| formula | space group | system | functional | calculated VBM–CBM gap [eV] |
|---|---|---|---|---|
| (100)-oriented Cu₃In₂AlO₆ surface | C2/m | film thickness 14.1 Å | PBEsol | 0.2 |